## Y$_{2}$PdGa [Fm$\bar{3}$m]
DFT (r2SCAN) results
formation energy: -0.78 eV/atom

## AuCoO$_{2}$ [R$\bar{3}$m]
DFT-PBEsol results
formation energy: -0.78 eV/atom

## Ca$_{3}$Pt$_{2}$In$_{3}$ [P$\bar{6}$2m]
DFT-PBEsol results
formation energy: -0.66 eV/atom

## HfRhPdSn [F-43m]
r²SCAN+SOC results
remark: doubtful: it includes the strain energy of another functional's geometry
formation energy: -0.74 eV/atom

## Sc$_{5}$Te$_{3}$ [P6$_{3}$/mcm]
hybrid DFT (HSE06) results
formation energy: -0.92 eV/atom

## In7GaSe8 [R3m]
vdW-DF results
formation energy: -0.58 eV/atom

## Zr$_{3}$RuO [Cmcm]
hybrid DFT (HSE06) results
remark: doubtful: it includes the strain energy of another functional's geometry
formation energy: -1.42 eV/atom

## Cs$_{2}$PtH$_{4}$ [P4$_{2}$/mnm]
TPSS results
remark: doubtful: it includes the strain energy of another functional's geometry
formation energy: -0.35 eV/atom

## PdAgSn$_{4}$ [P4/mmm]
rev-vdW-DF2 results
remark: doubtful: it includes the strain energy of another functional's geometry
formation energy: -0.07 eV/atom

## Ni$_{12}$AgSn$_{3}$ [P4/mmm]
DFT (r2SCAN) results
remark: doubtful: it includes the strain energy of another functional's geometry
formation energy: -0.02 eV/atom

## InCuHfSeS2 [P21/m]
DFT (r2SCAN) results
formation energy: -1.04 eV/atom

## Ti$_{5}$Sb$_{3}$ [I4/mcm]
DFT (LDA) results
remark: doubtful: it includes the strain energy of another functional's geometry
formation energy: -0.49 eV/atom